Computed values

YTiS3 (yttrium titanium sulfide) (space group Pm-3m, no. 221); PBEsol (remark: doubtful); D(E) averaged from about 0.2 eV below to about 0.2 eV above EF 0.374 states/eV per atom
LuCuSn intermetallic (space group P63mc, no. 186), +1.6% biaxial strain in (10-10), no Poisson relaxation; SCAN; D(E) averaged from about 0.2 eV below to about 0.2 eV above EF 0.138 states/eV per atom
LaRhSi3 (space group I4mm); RPBE; D(E) averaged from about 0.2 eV below to about 0.2 eV above EF 0.368 states/eV per atom
CuCl2 (copper chloride) (space group P21/c, no. 14); GFN1-xTB (tight binding) (remark: doubtful: it relaxed to a cell whose proportions differ from the given one's by over 8%); D(E) averaged from about 0.2 eV below to about 0.2 eV above EF 1.071 states/eV per atom
Mg4AuBi2Sb3 (magnesium gold bismuth antimonide) (space group Pm, no. 6); PBE (remark: doubtful); D(E) averaged from about 0.2 eV below to about 0.2 eV above EF 0.090 states/eV per atom
AgAl4 intermetallic (space group P-6m2, no. 187), (11-20)-plane biaxial strain: +1%; r2SCAN+D4; D(E) averaged from about 0.2 eV below to about 0.2 eV above EF 0.346 states/eV per atom
WNi2Al intermetallic (space group Fm-3m, no. 225), lattice fixed to that of TiNi2Al; LDA; D(E) averaged from about 0.2 eV below to about 0.2 eV above EF 0.639 states/eV per atom; average Fermi velocity 4.074 10⁵ m/s; largest local magnetic moment (spin contribution) 0.000 μ_B
Hf3TiN4 (space group Cmmm), -1% biaxial strain in the (100) plane; PBE; D(E) averaged from about 0.2 eV below to about 0.2 eV above EF 0.361 states/eV per atom; strain energy Es 3.868 meV/atom; average in-plane normal stress (+ tensile, − compressive) -5.446 GPa
Cs2AuBiI6 (cesium gold bismuth iodide) (space group P4/mmm, no. 123); revPBE (remark: doubtful); D(E) averaged from about 0.2 eV below to about 0.2 eV above EF 0.198 states/eV per atom
IrCu2 intermetallic (space group I4/mmm, no. 139); AM05; D(E) averaged from about 0.2 eV below to about 0.2 eV above EF 0.891 states/eV per atom; average Fermi velocity 3.773 10⁵ m/s
HfMoSe5 (space group I4mm), at 2 GPa; revPBE; D(E) averaged from about 0.2 eV below to about 0.2 eV above EF 0.602 states/eV per atom
Sr2CrMoO6 (strontium chromium molybdenum oxide) (space group Fm-3m, no. 225); LAK (remark: doubtful); D(E) averaged from about 0.2 eV below to about 0.2 eV above EF 0.237 states/eV per atom; DOS spin polarization near EF -100 %; largest local magnetic moment (spin contribution) 2.619 μ_B
KVAs (space group P4/nmm); PBEsol; D(E) averaged from about 0.2 eV below to about 0.2 eV above EF 0.855 states/eV per atom
TaHfS3Se (space group P3m1, no. 156), uniaxial strain ∥ [1-100]: -2.25%; LDA; D(E) averaged from about 0.2 eV below to about 0.2 eV above EF 0.363 states/eV per atom
Be5Zr intermetallic (space group P6/mmm, no. 191); PW91; D(E) averaged from about 0.2 eV below to about 0.2 eV above EF 0.256 states/eV per atom
FeCoNi intermetallic (space group P2/m, no. 10); PBEsol; D(E) averaged from about 0.2 eV below to about 0.2 eV above EF 0.811 states/eV per atom; DOS spin polarization near EF -62.45 %; largest local magnetic moment (spin contribution) 2.681 μ_B
rock-salt BiSe; PW91; D(E) averaged from about 0.2 eV below to about 0.2 eV above EF 0.748 states/eV per atom; average Fermi velocity 9.465 10⁵ m/s; single-crystal elastic constant C11 110.0 GPa; single-crystal elastic constant C12 29.79 GPa; single-crystal elastic constant C44 -6.40 GPa
AsAlN2 (space group P3m1, no. 156), lattice fixed to that of InAlN2; r2SCAN; D(E) averaged from about 0.2 eV below to about 0.2 eV above EF 0.237 states/eV per atom
FePdNi intermetallic (space group Imm2, no. 44); WC; D(E) averaged from about 0.2 eV below to about 0.2 eV above EF 0.717 states/eV per atom; average Fermi velocity 3.780 10⁵ m/s; DOS spin polarization near EF -55.91 %; largest local magnetic moment (spin contribution) 2.872 μ_B
HfGeSi (space group Fdd2, no. 43); optB88-vdW; D(E) averaged from about 0.2 eV below to about 0.2 eV above EF 0.329 states/eV per atom; Voigt–Reuss–Hill shear modulus 83.81 GPa; Young's modulus (Voigt–Reuss–Hill average) 202.6 GPa; Poisson's ratio νH in the Hill approximation 0.208; longitudinal wave speed cL in a polycrystal 5.066 km s⁻¹; polycrystalline shear wave velocity 3.074 km s⁻¹
AuPb2Sn2 intermetallic (space group Ccc2, no. 37), +2% biaxial strain in (001), no Poisson relaxation; rev-vdW-DF2; D(E) averaged from about 0.2 eV below to about 0.2 eV above EF 0.563 states/eV per atom; strain energy Es 6.356 meV/atom; average in-plane normal stress (+ tensile, − compressive) 1.622 GPa
Se (space group C2/m, no. 12); LAK (remark: doubtful); D(E) averaged from about 0.2 eV below to about 0.2 eV above EF 0.116 states/eV per atom
TaVN2 (space group P-6m2); PBEsol; D(E) averaged from about 0.2 eV below to about 0.2 eV above EF 0.094 states/eV per atom
TaNbMo intermetallic (space group P3m1, no. 156); PBE; D(E) averaged from about 0.2 eV below to about 0.2 eV above EF 0.964 states/eV per atom; average Fermi velocity 4.764 10⁵ m/s